{"compound": "barium bismuth niobium oxide Ba2BiNbO6", "space_group": "Pmm2", "method": "GGA-PBE", "hole mass (harmonic mean over directions) [m_e]": 0.897}
{"compound": "zinc aluminum sulfide ZnAl2S4", "space_group": "Fd-3m", "method": "GGA-PBEsol", "hole mass (harmonic mean over directions) [m_e]": 0.599}
{"compound": "ordered In0.5Ga0.5Se", "system": "two-dimensional structure", "method": "r²SCAN", "hole mass (harmonic mean over directions) [m_e]": 3.034}
{"compound": "ordered ZnS0.5Te0.5", "space_group": "P3m1", "method": "GGA-PBEsol", "remark": "doubtful: the gap is so narrow that the bands may be inverted", "hole mass (harmonic mean over directions) [m_e]": 0.213}